DFT results

Q: What does RPBE at r2SCAN's lattice give for a Si substitutional on Hf neighboring a Zr substitutional on Hf ($\mathrm{Si_{Hf}}$–$\mathrm{Zr_{Hf}}$) in ferroelectric orthorhombic hafnium dioxide (charge state -2, C1 symmetry)?
A: The minimum Si-O bond distance at the defect site is 1.774 Å.